Simulation summary

ZrTi4N (C2/c), interstitial S by r2SCAN → E_bind (single S interstitial) 2.44 eV, partial atomic volume of a single added S atom 15.1 Å^3, M_tot(host cell + one S atom) − M_tot(host cell) 0.00 μ_B
MoHf2C3 (P-3m1), interstitial S by r2SCAN (remark: with one C atom pushed out of its site, with the framework broken) → E_bind (single S interstitial) -2.06 eV
half-Heusler BiPtDy, interstitial S by r2SCAN (remark: 4f moments left out) → E_bind (single S interstitial) -0.60 eV, partial atomic volume of a single added S atom 17.3 Å^3, M_tot(host cell + one S atom) − M_tot(host cell) 0.00 μ_B
TaTi4N4 (I4/m), interstitial S by r2SCAN (remark: with one N atom pushed out of its site, with the framework broken) → E_bind (single S interstitial) -0.44 eV
ZrAl4C4 (P-3m1), interstitial S by r2SCAN → E_bind (single S interstitial) -2.75 eV, partial atomic volume of a single added S atom 23.2 Å^3, M_tot(host cell + one S atom) − M_tot(host cell) 0.00 μ_B
HgCd4S5 (R3m), interstitial S by r2SCAN+rVV10 → E_bind (single S interstitial) -1.34 eV, partial atomic volume of a single added S atom 19.2 Å^3, M_tot(host cell + one S atom) − M_tot(host cell) 0.00 μ_B
beta-strontium aluminate (P63), interstitial S by r2SCAN → E_bind (single S interstitial) -2.16 eV, partial atomic volume of a single added S atom 3.3 Å^3, M_tot(host cell + one S atom) − M_tot(host cell) 0.00 μ_B
Nb10C7 (C2/m), interstitial S by r2SCAN → E_bind (single S interstitial) 1.15 eV, partial atomic volume of a single added S atom 8.9 Å^3, M_tot(host cell + one S atom) − M_tot(host cell) 0.00 μ_B